DFT results

formula; case; method; remark; result
am-HfO₂ with a surface OH concentration of 6.7 per nm²; "C atom (bonded to 3 H and N; one of 8 alike) of intact adsorbed Sn(NMe2)4, coverage 0.84 × 10¹⁴ cm⁻²"; r2SCAN ΔSCF on r2SCAN+rVV10 geometries; "its lab check passed, but had no case like this; one small patch, and a learned potential made the glass; at best metastable, as a reacted form is lower; a bond of the surface opens"; C 1s core ionization energy (relative to the vacuum level of the surface with no adsorbate, calibrated using one experimental peak) 290.44 eV
Si-terminated Mo₃Si(110) with one Mo atom 0.6 Å below the surface replaced by S; structural relaxation displaces sulfur from the site; rev-vdW-DF2; metastable, as the impurity lies lower away from the site; "perpendicular height of sulfur measured from the outermost atoms of the clean surface 0.10 Å; S displacement from the ideal lattice site 1.13 Å; nearest-neighbor S–Si distance 2.19 Å; nearest-neighbor S–Mo distance 2.45 Å; partial charge on S from Bader analysis -0.96 e; Δr_max (host atoms) 0.52 Å"
bare W(110) slab; "O atom (bonded to 3 W of the surface; one of 2 alike) of reacted O2 (split into 2 × O (on W)), coverage 0.88 × 10¹⁴ cm⁻²"; RPBE ΔSCF on r2SCAN+rVV10 geometries; "not checked against measurements; other products may be lower"; XPS chemical shift of O 1s vs. O bonded to 2 H in H₂O(g) (adsorbate-free surface work function added) -4.63 eV
interstitial hydrogen in amorphous InGaZnO₄ quenched at 3 K/ps; sample mean, E_F at the conduction-band edge, referenced to ½H₂; HISS; "a learned potential made the glass; the activation energy is too high, to judge by measurements"; ΔE_f(min) + ΔE_m(long-range) for charge state +1 0.73 eV
Cu(111) (clean surface); "bis(ethylcyclopentadienyl)ruthenium adsorbed on a full inhibitor layer of CF3COOH (bound by CF3COOH → C2O2F3* + ½ H2; 6.1 per nm²), less one molecule per cell,, 1.48 nm² supercell"; r2SCAN+rVV10; the adsorbed precursor is ionized, so this holds only at about one per cell; "shortest distance from the molecule's H to the surface's Cu 2.39 Å; z-position of the precursor Ru relative to the top heavy atom of the undisturbed layer 2.7 Å; adsorbate net charge from Bader analysis 0.43 e"
added Mo atom in a-W₃₉Si₂₃N₃₈; largest-void insertion with ionic relaxation, mean of the per-site values; DFT-r2SCAN; a learned potential made the glass; "Q_B(Mo) at the TS of the lowest-E_a hop 0.89 e; atoms-in-molecules (AIM) volume of Mo at the saddle of the easiest diffusion jump 15.1 Å3; Mo magmom at the transition state of the easiest hop 0.0 μB; d_NN(Mo) at the saddle point of the lowest-barrier hop 2.06 Å"
gallium(III) nitride (GaN); S substituting for N, charge state +1, free-carrier scattering neglected, defect concentration 1 × 10²⁰ cm⁻³; HSE06 (partly with r2SCAN force constants) + T-matrix and Boltzmann transport; "the same calculation in r2SCAN missed its lab check on dopants that give free carriers; the defect's scattering is probably a little low"; "in-plane (⊥ c) lattice thermal conductivity at 300 K 163 W/m-K; κ_ph(300 K) along c 158 W/m-K"
Bi adatom on a free-standing 1T-ZrS₂ monolayer containing a single top-layer S vacancy; deposited from above, final relaxed position, 47 atoms in the periodic sheet; r2SCAN+rVV10; -; "HOMO level, with the atom-side vacuum level as zero -5.54 eV; LUMO energy relative to the vacuum level on the atom's side -5.20 eV"
amorphous 4:2:3 indium-gallium-zinc oxide; "O atom (bonded to 1 In, 1 Ga and 2 Zn; to 1 In, 1 Ga and 1 Zn without the defect; 2.80 Å from the defect) at an O vacancy holding two H (charge 0; as two H on metals; the missing O was bonded to 2 In and 2 Ga; nearest metals Ga at 1.7 Å, Ga at 2.2 Å, In at 2.4 Å, In at 2.4 Å and Zn at 3.6 Å)"; DFT-r2SCAN; "such values missed their lab check; a learned potential made the glass"; "¹⁷O QCC (C_Q) 3.49 MHz; asymmetry parameter of the nuclear quadrupole interaction 0.51"
reaction in which the HF₂⁻ anion, accompanied by the NH₄⁺ cation, splits the Si–O bond of Si(CH₃)₃–OSiH₃ (a cluster model of a low-permittivity organosilicate) in water; microsolvated by 3 additional H2O, c(preassociated etchant) = 1 mol/L, direct path without an adduct; ωB97M-V/SMD//B3LYP-D4; this method missed its lab check; "G(reactant complex) − G(separated reactants) at 25 °C 36.4 kJ mol⁻¹; ΔG_TS vs. isolated reactants (Si–F formation + Si–O scission + H transfer, T = 25 °C) 73.5 kJ mol⁻¹; Gibbs free energy of the product complex relative to the separated reactants at 25 °C 20.8 kJ mol⁻¹"
fluorinated α-Al2O3(0001), with 15.3 bridging F per nm²; recoil ejection of AlF from the surface, kick along the outward normal to the group AlF as a whole with ligands that it shared with its neighbours, which has 3 Al-O, 2 Al-F and 1 F-Al bonds to the surface and whose Al lies 0.84 Å below the highest atom, 1.37 nm² cell at 0 K; HSE06 on r2SCAN geometries; not checked against measurements; unrelaxed removal energy of neutral AlF (all atoms fixed) 13.98 eV
fluorine-terminated m-HfO₂(1̄11) with a F surface density of 18.3 nm⁻²; reaction Hf(acac)2* + F* + Hacac(g) → Hf(acac)3* + HF(g) at a top Hf atom (originally bonded to already come out onto the surface, 6.3 Å from its site, and has 6 F), with surface reconstruction, 1.31 nm² surface cell; rev-vdW-DF2//r2SCAN+rVV10; "not checked against measurements; crowded by its periodic images; the surface has many rebuilt forms, and lower ones may exist; the surface is metastable, as it has a lower form"; reaction energy of the ligand uptake step 0.02 eV
corundum-type gallia; P interstitial, Δμ_i = 0 for all elements, relative to the elemental phases; DFT-HSE06; "a lower state may be missing; an unsure finite-size correction; not checked against measurements"; "defect formation energy with E_F halfway between the VBM and CBM 0.34 eV; thermodynamically stable charge state at E_F = E_VBM + E_g/2 5 e; E_f(q = +5, E_F = E_VBM) -11.26 eV"
I2 adsorbed on Si-terminated MnP-type RhSi(011) (axes b < a < c); -; rev-vdW-DF2; "this method missed its lab check; some starts fell apart, so it may be short-lived"; "energy of adsorption (negative = exothermic) -1.16 eV; formation energy relative to HI(g) and H₂(g) -1.15 eV"
amorphous SiN:H containing 20 at.% hydrogen (modeled as Si₄₄N₆₂H₂₆); one N2 molecule, most stable site in a single supercell, center 2.1 Å from the nearest unperturbed host atom, shortest guest–host distance d(N–H) = 1.99 Å, static; r2SCAN+rVV10; "the glass is a bond-switching model; for the intact gas, which may also react with the glass"; "net molecular charge (Bader) -0.07 e; bond distance within the molecule 1.114 Å; maximum host-atom displacement 0.54 Å; strain energy stored in the glass 0.14 eV"
the reaction HCOOH* → COOH* + H* on Mo(321); -; rev-vdW-DF2; this method missed its lab check; "activation energy (E_a) relative to the adsorbed reactant state 0.31 eV; E_TS − E(gas-phase reactant) -1.45 eV"